First-principles data

Mg substituting for W in amorphous W<sub>50</sub>Si<sub>20</sub>N<sub>30</sub>, site-averaged
functional: DFT (r2SCAN)
remark: not checked against measurements; a learned potential made the glass; other atoms move most in some hops; some hops end in hardly any well; sites were chosen for an easy hop of the host's atom
barrier to hop into a neighbouring W vacancy: 0.41 eV

In substituting for W in amorphous Ru<sub>46</sub>W<sub>28</sub>N<sub>26</sub>, site-averaged
functional: RPBE on r2SCAN geometries
remark: not checked against measurements; a learned potential made the glass; some hops end in hardly any well; only 2 sites gave a value; sites were chosen for an easy hop of the host's atom
barrier to hop into a neighbouring W vacancy: 1.68 eV